InGaZnO<sub>4</sub> quenched into the amorphous state at 270 K ps⁻¹, Ga atom (bonded to 4 O at 1.83 to 1.91 Å), defect-free, quenched sample 2 by r2SCAN with semicore states (remark: such values missed their lab check; a learned potential made the glass) → C_Q (e²qQ/h) of ⁷¹Ga 14.9 MHz